Computed values

Formula; Space group; System; Method; Result
SnSi2; C2/m; -; HSEsol; computed direct band gap 1.135 eV
Cd4ZnS2Se3; Imm2; -; AM05; cell volume per atom 26 Å3/atom
FePt5; P-3m1; -; DFT (PBEsol); net spin moment 0.6 μB per atom
ZrSnO4; Cmmm; -3% biaxial strain in the (010) plane; r2SCAN+rVV10; computed direct band gap 3.234 eV